HgGa4As4S (Cm) was studied in r²SCAN, static, by perturbation theory, where its powder average of the second-order non-linear coefficient d at zero frequency equals 109.79 pm/V and its maximum static SHG coefficient for parallel polarizations equals 162.78 pm/V.